DFT results

Within HSE06-D3(BJ), the band of the wag of NH2 bonded to Hf and Si (the higher in wavenumber of 2 such; one mode per cell) at the reacting site after the step N-H* + HfCl4 → N-HfCl3* + HCl on α-cristobalite SiO2(101) with 4.9 NH2 per nm² (1.6 nm² cell) (remark: not checked against measurements; one of several forms of this termination; the product may have lower forms) is found to have an infrared intensity (per cell, field normal to the surface) of 36 km/mol. The band of the bend of CH bonded to two C (the 7th highest in wavenumber of 7 such; one mode per cell) at the reacting site after the step Si-H* + CoCp2 → Si-C5H5* + CoH(C5H5) on H-terminated Si(100)-(2×1) (one H per dimer atom) (cell area 1.2 nm²) was studied in rev-vdW-DF2 (remark: not checked against measurements; the product may have lower forms), where its infrared intensity (per cell, field normal to the surface) equals 1.2 km/mol.